First-principles data

## (112̄0)-oriented Hf₄GeC₂Bi surface (P6̄m2), t_film = 6.7 Å
DFT-PBEsol results
work function φ: 3.69 eV

## (001)-oriented Hf₂Zr₂C₃ surface (P1̄), t_film = 11.2 Å
DFT-PBEsol results
work function φ: 3.06 eV

## (100)-oriented Ca₂Pt₂Sn surface (Immm), t_film = 6.7 Å
DFT-r2SCAN results
work function φ: 3.43 eV

## (100)-oriented YPd₂Ge₂ surface (I4/mmm), t_film = 6.3 Å
r2SCAN+SOC results
work function φ: 4.25 eV

## CaNbB₄, (112̄0)-cut slab, thickness: approx. 8 Å
DFT-r2SCAN results
work function φ: 3.48 eV

## (101̄0)-oriented PdNi₂ surface (P3̄m1), t_film = 6.7 Å
DFT-PBEsol results
work function φ: 4.99 eV

## (101̄0)-oriented YbZnSn surface (P6₃mc), t_film = 4.0 Å
r2SCAN+SOC results
remark: doubtful
work function φ: 3.82 eV

## (110)-oriented Rh₂NiGa₃ surface (P4/mmm), t_film = 8.5 Å
DFT-HSE06 results
work function φ: 4.77 eV

## (110)-oriented Mg₃Au₂In surface (P4/mmm), t_film = 9.4 Å
v2-sregTM results
work function φ: 4.12 eV

## Ag2BrCl3 (Pm), sheet, 1 layer
r2SCAN+D4 results
remark: doubtful
work function φ: 7.06 eV

## (101)-oriented NiAu₄Cu₅ surface (P4/mmm), t_film = 11.0 Å
DFT-HSE06 results
work function φ: 4.77 eV

## HfSbTe (Immm), (100) surface, 5.8 Å film
TM results
remark: doubtful
work function φ: 3.95 eV

## (101̄0)-oriented Fe₅Sn surface (P3̄m1), t_film = 10.6 Å
HISS results
work function φ: 3.53 eV

## Mg6InGa5 (C2/m), (010) surface, 19.3 Å film
DFT-PBEsol results
work function φ: 3.82 eV

## Sn3AsTe2, (110) film, about 12 Å thick (on the ordered crystal's own axes), with Pb for the outermost Sn
DFT-HSE06 results
work function φ: 4.34 eV

## (010)-oriented MgRuIn₂ surface (Cmcm), t_film = 10.5 Å
DFT-r2SCAN results
work function φ: 3.13 eV